DFT results

Compound & Symmetry & System & Functional & Remark & Result \\
\hline
hexagonal lanthanum oxide & No. 164 & Hf_La–O_i complex, defect charge +1, O site with CN = 6, C1 point symmetry & RPBE at r2SCAN's lattice & - & d(O–O) at the defect 1.473 angstrom \\
amorphous Si3N4 slab with 4.3 F/nm² and 4.3 NH/nm² on its surface & - & O atom (in O2; bonded to O, and to Si of the surface) of reacted O3 (split into O (on N) and O2 (on Si)), areal coverage of 0.86 per square nanometer & r2SCAN+rVV10 & one small patch, and a learned potential made the glass; the surface is metastable, as it has a lower form; other products may be lower & bond distance R(O–O) 1.38 angstrom; O–Si bond length to the surface 1.67 angstrom; height relative to the topmost heavy atom of the surface before adsorption -0.1 angstrom \\
a-Si2N2O with 1.7 NH2/nm², 3.4 OH/nm² and 3.4 NH/nm² & - & O atom (in HO2; bonded to O, and to Si of the surface) of the adsorbed product of the step NH2* + H2O2 → OOH* + NH3, areal coverage of 0.85 per square nanometer & r2SCAN+rVV10 & one small patch, and a learned potential made the glass; the surface is metastable, as it has a lower form; the product may have lower forms & bond distance R(O–O) 1.47 angstrom; O–Si bond length to the surface 1.66 angstrom; height relative to the topmost heavy atom of the surface before adsorption -0.1 angstrom \\
hydroxylated α-Al2O3(0001) termination with 15.3 μ-OH/nm² & - & O atom (in CH3AlClO3; bonded to O and Al; accepting an H bond from O) of the adsorbed product of the step O-AlMeCl* + O3 → O-AlCl(OOOMe)* (earlier: AlMe2Cl monomer binds at O-H and loses Me as CH4), areal coverage of 0.73 per square nanometer & r2SCAN+rVV10 & the product may have lower forms & bond distance R(O–O) 1.42 angstrom; interatomic distance between bonded O and Al atoms 1.87 angstrom; H-bond distance as acceptor, measured to the H on the donor O 1.96 angstrom; height relative to the topmost heavy atom of the surface before adsorption 2.2 angstrom \\
fluorinated monoclinic HfO2(001) surface with 7.6 bridging F atoms per nm² & - & O atom (bonded to O) of intact adsorbed O3, areal coverage of 0.95 per square nanometer & r2SCAN+rVV10 & one of several forms of this termination; the surface is metastable, as it has a lower form & bond distance R(O–O) 1.25 angstrom; height relative to the topmost heavy atom of the surface before adsorption 1.1 angstrom \\